First-principles data

Formula  Space group  System  Theory  Remark  Result
monoclinic SrZrAs2O8  C2/m  under 4 GPa  r2SCAN  -  lowest ω_opt(Γ) (< 0 if imaginary) -60.37 1/cm; orientationally averaged electronic relative permittivity ε_r,∞ 3.242; n_avg (long-wavelength limit, mean over directions) 1.801
orthorhombic ordered Mg0.5Zn0.5O  Pmmn  (100) plane strained biaxially by +1%  optB88-vdW  -  atomic volume 10 Å³ per atom
full-Heusler NbFe2Al  -  (110) plane strained biaxially by +1%  PBEsol  without LO-TO splitting  highest optical phonon frequency at Γ 348 1/cm
tetragonal Mg6LaZr intermetallic  P4/mmm  -  PBEsol  -  bulk modulus B_0 45 GPa
tetragonal Mg2PbGeP4  I-4  -  HSE06  -  electron band mass 0.39 m_e
orthorhombic Mg3Se2Te  Imm2  -  DD-r2SCANH  -  calculated band gap 3.8 eV
rhombohedral cesium yttrium selenide (CsYSe2)  R-3m  -  r2SCAN  -  ρ_calc 4.830 g/cm3; mean nearest-neighbour distance 3.074 Å; length of lattice vector a 4.246 Å; unit cell dimension c 25.09 Å; average of the 6 shortest interatomic distances from the Y site 2.900 Å
A15 Mo3Si  Pm-3n  in the unit cell of Ti3Si  PBEsol  -  lowest ω_opt(Γ) (< 0 if imaginary) 134.9 1/cm